r²SCAN+rVV10 gives a V_S–NH complex near the a-HfO₂/monolayer WS₂ interface (located in the single layer of WS₂, 1.5 Å off interface #1) (remark: one site in one model; the passivant doesn't stay bonded at the defect; includes a wider rearrangement of the stack; the same calculation in HSE06 missed its lab check) a thermodynamic charge transition level ε(+1/0) relative to the valence band maximum of monolayer WS₂ of 0.20 eV.